{"formula": "Ti5Ni3", "sg": "P4/mmm, #123", "case": "Mn_Ti defect (14-fold site), 1/20 substitution", "xc": "optB86b-vdW", "remark": "doubtful: it includes the strain energy of another functional's geometry", "energy of substitution [eV]": 0.47}
{"formula": "HfFe4Al8", "sg": "I4/mmm, #139", "case": "Ga_Al defect (12-fold site), 1/32 substitution", "xc": "r²SCAN", "remark": "doubtful", "energy of substitution [eV]": 0.28}
{"formula": "tungsten", "sg": "Im-3m, #229", "case": "Zr_W defect, 1/32 substitution", "xc": "revTPSS", "remark": "doubtful: it includes the strain energy of another functional's geometry", "energy of substitution [eV]": -0.08}
{"formula": "Cu2SnTe3", "sg": "Cm, #8", "case": "Si_Cu defect, 1/10 substitution", "xc": "PET-MAD-S 1.6 (machine-learned potential)", "energy of substitution [eV]": 1.78}
{"formula": "Sc3Zn4Si2", "sg": "P31m, #157", "case": "In_Si defect, 1/6 substitution", "xc": "MACE-MPA-0 (machine-learned potential)", "energy of substitution [eV]": 1.23}
{"formula": "alpha-cadmium diphosphide", "case": "W_Cd defect, 1/8 substitution", "xc": "PET-OMat-S+D3(BJ) (machine-learned potential)", "energy of substitution [eV]": 2.17}
{"formula": "LiAuP2", "sg": "C2/m, #12", "case": "Zn_Au defect, 1/12 substitution", "xc": "PBEsol", "remark": "doubtful", "energy of substitution [eV]": 0.50}
{"formula": "TiPdSi", "sg": "Pnma", "case": "Al substituting for Si, 1 in 8", "xc": "r²SCAN", "energy of substitution [eV]": 0.91}
{"formula": "La2Ni3MnGe4", "sg": "P-4m2", "case": "As substituting for Ge (site 1 of 3), 1 in 16", "xc": "PET-OMat-S (machine-learned potential)", "energy of substitution [eV]": -0.28}
{"formula": "SrMg2InSn", "sg": "I4mm, #107", "case": "Na_Sr defect, 1/9 substitution", "xc": "TM", "remark": "doubtful: it includes the strain energy of another functional's geometry", "energy of substitution [eV]": 1.56}
{"formula": "CaTi2O4-type magnesium aluminate", "case": "Ge_Mg defect, 1/6 substitution", "xc": "vdW-DF-cx", "remark": "doubtful: it includes the strain energy of another functional's geometry", "energy of substitution [eV]": 5.04}
{"formula": "ScZrRh2", "sg": "P4/mmm, #123", "case": "W_Sc defect, 1/8 substitution", "xc": "MACE-MPA-0 (machine-learned potential)", "energy of substitution [eV]": 3.04}
{"formula": "Ba2SrCa", "sg": "P4/mmm, #123", "case": "Y_Sr defect, 1/8 substitution", "xc": "PBEsol", "energy of substitution [eV]": 0.65}
{"formula": "IrNi3Si2", "sg": "Pmc21", "case": "Cu substituting for Ni (next to 8 Ni and 5 Si), 1 in 12", "xc": "r2SCAN+rVV10", "remark": "doubtful: it includes the strain energy of another functional's geometry", "energy of substitution [eV]": 0.61}
{"formula": "MgHf2In3", "sg": "Cmmm, #65", "case": "Al_Mg defect, 1/6 substitution", "xc": "PBEsol", "energy of substitution [eV]": 0.11}
{"formula": "CaMg2Pd9", "sg": "P4/mmm, #123", "case": "Au_Pd defect (site 3 of 4), 1/18 substitution", "xc": "mBEEF", "remark": "doubtful: it includes the strain energy of another functional's geometry", "energy of substitution [eV]": -0.28}